{"formula": "Cr", "sg": "Pm-3n", "case": "Pb substituting for Cr (14-fold site), 1 in 32", "xc": "DFT-r2SCAN", "energy of substitution [eV]": 3.5}
{"formula": "(001) scheelite-type ScLiF₄ surface", "case": "5.0 Å slab", "xc": "r²SCAN+rVV10", "E_surf [J/m²]": 0.6}